compound, system, method, remark, infrared intensity per cell for polarization perpendicular to the surface [km/mol]
α-cristobalite SiO2(101) with 4.9 single silanols per nm², "band of the O-H stretch of weakly hydrogen-bonded OH bonded to Si (2 modes per cell) at the reacting site before the step O-MoCl4* + BEt3 → O-MoEtCl3* + BEt2Cl (earlier: MoCl5 binds at O-H and loses Cl as HCl), 1.6 nm² cell", r2SCAN+rVV10, not checked against measurements, 160